First-principles data

Formula & Symmetry & System & observed & Functional & Remark & Result \\
\hline
Ta2Sn2S7Se & P3m1 & +4.5% shear strain between [11-20] and [1-100] & - & rVV10 & - & mean density of states in a window of roughly ±0.4 eV centred on EF 0.342 states/eV per atom; E_strain 6.559 meV per atom; shear stress component 2.160 GPa \\
Cs2N3Br & P4/mbm & - & - & PBEsol & - & wavenumber of the lowest-lying optical phonon at the Brillouin zone centre (negative if imaginary) 40.50 cm⁻¹; ε∞ (isotropic average) 2.941; static refractive index n(0) averaged over directions 1.715; refractive index difference ne − no -0.109 \\
scandium magnesium zinc oxide Sc6MgZnO2 & Fm-3m & - & - & r2SCAN & - & mean density of states in a window of roughly ±0.2 eV centred on EF 0.482 states/eV per atom \\
Ti10TaNb & C2/m & +1.2% biaxial strain in the (001) plane & - & r2SCAN & - & mean density of states in a window of roughly ±0.4 eV centred on EF 1.471 states/eV per atom; E_strain 0.789 meV per atom; mean in-plane stress σ∥ (positive = tensile) 0.552 GPa \\
Cd5Zn3S7Te & Cm & - & - & GLLB-SC & - & calculated lowest direct bandgap 2.022 eV \\
Rh3Ni3Ru2Al8 & P4/mmm & P4/mmm order with 67% unlike pairs & - & PBEsol & - & average volume per atom 13 Å³/atom \\
CrPt12 & Im-3 & - & - & optB86b-vdW & not the ground state & mean density of states in a window of roughly ±0.4 eV centred on EF 1.342 states/eV per atom; electron spin polarization in an energy window around EF 18.38 %; maximum site-projected spin moment 1.403 Bohr magnetons \\
Cd3GeS3Te & Amm2 & -1.5% biaxial strain in the (001) plane & - & PBEsol & - & calculated band-gap energy 0.8 eV \\
Hf-Zr-Ag compound HfZrAg & I4mm & - & - & PBEsol+SOC & - & mean density of states in a window of roughly ±0.2 eV centred on EF 0.524 states/eV per atom \\
tin bismuth niobium oxide Sn2BiNbO6 & R3 & +3% uniaxial strain along [11-20] & - & r2SCAN+rVV10 & doubtful & conduction-band effective mass 1.03 m_e \\
TiPt3SiGe & P-6m2 & - & - & mBEEF & - & magnetization M 0.1 Bohr magnetons per atom \\
YScGaN3 & Imm2 & at 10 GPa & - & LDA & - & conduction-band effective mass 0.33 m_e \\
BrI & Cmcm & started as Cmcm & - & LDA & - & calculated lowest direct bandgap 1.173 eV \\
zirconium titanium palladium silicide ZrTi2PdSi4 & Pm & +2.4% biaxial strain in the (010) plane & - & r2SCAN & - & maximum distance from Ti to its first-shell neighbors 3.053 Å; out-of-plane strain normal to (010) -1.986 % \\
Ge2SeTe & Cm & - & - & rev-vdW-DF2 & without LO-TO splitting & top zone-centre optical mode 198 cm⁻¹ \\
strontium copper oxide SrCuO2 & P4/mmm & on the lattice of SrAgO2 & - & SevenNet-l3i5 (machine-learned potential) & - & B0 51 GPa \\
NaTl2TaSe4 & I-42m & - & - & PBEsol & doubtful & directionally averaged hole effective mass (harmonic mean) 0.461 m_e \\
Re2SSeTe2 & P3m1 & - & - & r2SCAN+rVV10 & doubtful & average volume per atom 22 Å³/atom \\
scandium indium gallium nitride ScIn6GaN8 & P3m1 & - & - & mBEEF & - & directionally averaged hole effective mass (harmonic mean) 0.312 m_e; median energy of optical excitations 5.329 eV \\
InTlBr6 & R-3 & - & - & LDA & - & average volume per atom 28 Å³/atom \\
copper mercury lead sulfide Cu2HgPbS4 & I-42m & - & - & PET-MAD-S 1.6 (machine-learned potential) & - & shear modulus (VRH average) 20.72 GPa; VRH Young's modulus 56.17 GPa; elastic stiffness constant C11 79.83 GPa; elastic stiffness constant C12 56.27 GPa; elastic stiffness constant C13 57.48 GPa; elastic stiffness constant C33 82.43 GPa \\
Ti & Fm-3m & - & Ti (P63/mmc): shear modulus = 44.8 GPa (99.0% Ti), Young's modulus = 110 GPa (approximate) & PBEsol & - & mean density of states in a window of roughly ±0.2 eV centred on EF 1.639 states/eV per atom; average vF 3.584 10⁵ m/s; shear modulus (VRH average) 38.31 GPa; VRH Young's modulus 103.4 GPa; elastic stiffness constant C11 140.8 GPa; elastic stiffness constant C12 102.0 GPa \\
LuScSi & I4/mmm & -1% biaxial strain in the (001) plane & - & r2SCAN & - & calculated band-gap energy 0.0 eV \\
alpha-O & C2/m & - & - & HISS & - & conduction-band effective mass 1.97 m_e \\
C4F6 & R-3m & at 3 GPa & - & rVV10 & doubtful & directionally averaged hole effective mass (harmonic mean) 5.486 m_e \\
Cu3Fe2Co & Pm & at 2 GPa & - & PBEsol & - & magnetization M 1.1 Bohr magnetons per atom \\
Sr4PbSnS6 & C2/m & - & - & PBEsol+D3 & doubtful: it includes the strain energy of another functional's geometry & ΔHf -1.8 eV atom⁻¹ \\
Nb-Cu-Co-Al compound NbCu2CoAl2 & Pmma & +2% uniaxial strain along [010] & - & HSE06 & - & calculated band-gap energy 0.0 eV \\
strontium gold arsenide SrAuAs & P-6m2 & +2.4% biaxial strain in the (0001) plane & - & r2SCAN & - & out-of-plane strain normal to (0001) -1.181 % \\
C7H9NO2Se & P1 & +2.4% uniaxial strain along [001] & - & HSE06+D3 & - & a 5.160 Å; b-axis lattice constant 8.346 Å; c lattice constant 10.12 Å; ρ_calc 1.794 g/cc; mean nearest-neighbor separation 1.186 Å; smallest first-neighbour distance of nitrogen 1.022 Å \\
C26H8I2F14N2O4 & P-1 & - & - & SevenNet-l3i5+D3(BJ) (machine-learned potential) & without LO-TO splitting & top zone-centre optical mode 3176 cm⁻¹ \\
UPO & P4/nmm & - & - & PBEsol+U & - & average volume per atom 15 Å³/atom \\